First-principles data

| Compound | Space group | Case | Method | Result |
|---|---|---|---|---|
| AlB4N5 | R3m | - | PET-OMat-S+D3(BJ) (machine-learned potential) | lowest optical phonon at the zone centre (negative if imaginary) 181.9 cm⁻¹; mean lattice thermal conductivity at 300 K 190.8 W/(m K); lattice thermal conductivity across the c axis at 300 K 248.1 W/(m K); mean lattice thermal conductivity at 300 K with a single isotope of each element 231.5 W/(m K) |
| ordered AlP₀.₂Sb₀.₈ | R3m | - | DFT (PBEsol) | lowest optical phonon at the zone centre (negative if imaginary) 37.68 cm⁻¹; mean lattice thermal conductivity at 300 K 19.11 W/(m K); lattice thermal conductivity across the c axis at 300 K 20.86 W/(m K); mean lattice thermal conductivity at 300 K with a single isotope of each element 19.36 W/(m K) |
| δ-Al3Ni2 | P-3m1 | - | HISS | lowest optical phonon at the zone centre (negative if imaginary) 213.1 cm⁻¹ |
| Mg2Sc2Ni | I4/mmm | +2% biaxial strain in the (001) plane, other dimensions held | MACE-MPA-0 (machine-learned potential) | lowest optical phonon at the zone centre (negative if imaginary) 89.05 cm⁻¹ |